Simulation summary

When cubic CsYbCl$_{3}$ (+1.6% axial strain in the [110] direction) is calculated with DFT (r2SCAN), the E$_{strain}$ is 0.876 meV/atom and the σ (uniaxial, tension positive) is 0.549 GPa.

We ran DFT (r2SCAN) on tetragonal Mg$_{2}$Zn$_{3}$O$_{5}$ (I$\bar{4}$m2) ((001) biaxial strain, ε = -1%) and found that its E$_{strain}$ is 0.963 meV/atom and its mean in-plane stress (negative in compression) is -1.218 GPa.

We ran GFN1-xTB (tight binding) on orthorhombic Sn$_{4}$SiGe$_{5}$ (Imm2) ((010) biaxial strain, ε$_{∥}$ = -3%, ε$_{⊥}$ = 0) and found that its E$_{strain}$ is 22.91 meV/atom and its mean in-plane stress (negative in compression) is -4.815 GPa.

When alpha-quartz SiO$_{2}$ ((0001) biaxial strain, ε = -1%) is calculated with non-SCC DFTB (tight binding), the E$_{strain}$ is 0.601 meV/atom and the mean in-plane stress (negative in compression) is -0.798 GPa.

We ran MACE-MPA-0 (machine-learned potential) on orthorhombic TaVGa (Imma) ((100) biaxial strain, ε = -1%) and found that its E$_{strain}$ is 3.190 meV/atom and its mean in-plane stress (negative in compression) is -3.420 GPa.

We ran DFT (r2SCAN) on hexagonal CaTe (P6$_{3}$/mmc) (+1.5% axial strain in the [1$\bar{1}$00] direction) and found that its E$_{strain}$ is 1.240 meV/atom and its σ (uniaxial, tension positive) is 0.831 GPa.

When MgZrTeO6 (P312) (+1% biaxial strain in the (11-20) plane) is calculated with DFT (PBEsol), the E$_{strain}$ is 1.271 meV/atom and the mean in-plane stress (negative in compression) is 1.645 GPa.

We ran DFT-LDA on trigonal AgAlS$_{2}$ (P3m1) ((11$\bar{2}$0) biaxial strain, ε = -0.75%) and found that its E$_{strain}$ is 1.211 meV/atom and its mean in-plane stress (negative in compression) is -1.472 GPa.

We ran PET-OMAD-S+D3(BJ) (machine-learned potential) on Cu2O (Pn-3m) (+3% biaxial strain in the (110) plane) and found that its E$_{strain}$ is -1.664 meV/atom and its mean in-plane stress (negative in compression) is -0.030 GPa.

When SC16 GaAs ((111) biaxial strain, ε$_{∥}$ = +2.25%, ε$_{⊥}$ = 0) is calculated with GFN1-xTB (tight binding), the E$_{strain}$ is 8.296 meV/atom and the mean in-plane stress (negative in compression) is 2.540 GPa.

We ran DFT (r2SCAN) on zinc-blende ZnTe (shear strain of +1.5% between the [110] and [001] directions) and found that its E$_{strain}$ is 0.695 meV/atom and its stress in shear is 0.506 GPa.

We ran DFT (PBEsol) on InAl4As2Sb3 (Cm) (+2% uniaxial strain along [010]) and found that its E$_{strain}$ is 2.614 meV/atom and its σ (uniaxial, tension positive) is 1.519 GPa.

When rhombohedral Ca$_{2}$AuO$_{2}$Br (R$\bar{3}$m) ((0001) biaxial strain, ε = -1.5%) is calculated with DFT (r2SCAN), the E$_{strain}$ is 3.657 meV/atom and the mean in-plane stress (negative in compression) is -2.010 GPa.

We ran r2SCAN+D3(BJ) on rhombohedral indium gallium aluminum oxide InGaAl2O6 (R-3, No. 148) (uniaxial strain ∥ [0001]: +1%) and found that its E$_{strain}$ is 0.905 meV/atom and its σ (uniaxial, tension positive) is 2.777 GPa.

We ran MS-B86bl on hexagonal GaP ((11$\bar{2}$0) biaxial strain, ε$_{∥}$ = +1.5%, ε$_{⊥}$ = 0) and found that its E$_{strain}$ is 6.722 meV/atom and its mean in-plane stress (negative in compression) is 3.196 GPa.

When orthorhombic CdZnHg$_{2}$STe$_{3}$ (Amm2) ((001) biaxial strain, ε = -1.6%) is calculated with Stillinger-Weber (force field), the E$_{strain}$ is 2.943 meV/atom and the mean in-plane stress (negative in compression) is -0.980 GPa.

We ran DFT (r2SCAN) on Ag3PO4 (P-3m1) (-0.5% uniaxial strain along [11-20]) and found that its E$_{strain}$ is 0.081 meV/atom and its σ (uniaxial, tension positive) is -0.374 GPa.

We ran r2SCAN+rVV10 on trigonal Sr$_{3}$Ti$_{2}$SnO$_{9}$ (P$\bar{3}$m1) (-3.6% axial strain in the [11$\bar{2}$0] direction) and found that its E$_{strain}$ is 14.75 meV/atom and its σ (uniaxial, tension positive) is -10.75 GPa.

When rhombohedral Li$_{2}$MgZnN$_{2}$ (R3m) (shear strain of +3% between the [11$\bar{2}$0] and [1$\bar{1}$00] directions) is calculated with rMS-RPBEl, the E$_{strain}$ is 2.421 meV/atom and the stress in shear is 2.483 GPa.

When alpha′-Ag$_{3}$In (shear strain of +3.6% between the [110] and [001] directions) is calculated with DFT-LDA (remark: doubtful), the E$_{strain}$ is 1.434 meV/atom.

We ran optB88-vdW on trigonal TiSn$_{3}$S$_{3}$Se$_{5}$ (P3m1) (+1.6% uniaxial deformation along [1$\bar{1}$00], cell otherwise fixed) and found that its E$_{strain}$ is 1.760 meV/atom and its σ (uniaxial, tension positive) is 1.530 GPa.

We ran DFT (PBEsol) on CaO2 (Cmcm) (+1.5% biaxial strain in the (001) plane) and found that its E$_{strain}$ is 2.389 meV/atom and its mean in-plane stress (negative in compression) is 2.142 GPa.

When wolframite-type InTaO$_{4}$ (+0.5% axial strain in the [010] direction) is calculated with DFT (r2SCAN), the E$_{strain}$ is 0.160 meV/atom and the σ (uniaxial, tension positive) is 0.847 GPa.

We ran DFT (r2SCAN) on argutite (GeO$_{2}$) (shear strain of +2.25% between the [001] and [110] directions) and found that its E$_{strain}$ is 2.324 meV/atom and its stress in shear is 3.564 GPa.

We ran r2SCAN+rVV10 on B1 YN (shear strain of +2.4% between the [001] and [110] directions) and found that its E$_{strain}$ is 3.445 meV/atom and its stress in shear is 3.157 GPa.

When 1T-PtS$_{2}$ (shear strain of +1.12% between the [1$\bar{1}$00] and [0001] directions) is calculated with DFT-LDA (remark: doubtful: it relaxed to a cell whose proportions differ from the given one's by over 8%), the E$_{strain}$ is 0.345 meV/atom and the stress in shear is 0.600 GPa.

When N (P63/mmc) (+4.5% uniaxial strain along [11-20]) is calculated with r2SCAN+rVV10, the E$_{strain}$ is 0.237 meV/atom and the σ (uniaxial, tension positive) is 0.163 GPa.

We ran r2SCAN+rVV10 on TiNi2 (Cmcm) (+1% uniaxial strain along [010]) and found that its E$_{strain}$ is 0.583 meV/atom and its σ (uniaxial, tension positive) is 1.671 GPa.

We ran PET-OMAD-S (machine-learned potential) on trigonal In$_{2}$Ga$_{2}$As$_{3}$Sb (P3m1) (-1.6% axial strain in the [1$\bar{1}$00] direction) and found that its E$_{strain}$ is 1.260 meV/atom and its σ (uniaxial, tension positive) is -0.936 GPa.

When IrPS (P213) (+3.6% uniaxial strain along [001]) is calculated with SevenNet-0 (machine-learned potential), the E$_{strain}$ is 9.085 meV/atom and the σ (uniaxial, tension positive) is 5.338 GPa.

We ran PET-MAD-S 1.6 (machine-learned potential) on trigonal MgHgZnSe$_{3}$ (P3m1) ((11$\bar{2}$0) biaxial strain, ε = -3%) and found that its E$_{strain}$ is 11.73 meV/atom and its mean in-plane stress (negative in compression) is -2.361 GPa.

We ran optB86b-vdW on rhombohedral ScGaN$_{2}$ (R$\bar{3}$m) (+0.8% axial strain in the [11$\bar{2}$0] direction) and found that its E$_{strain}$ is 0.543 meV/atom and its σ (uniaxial, tension positive) is 2.189 GPa.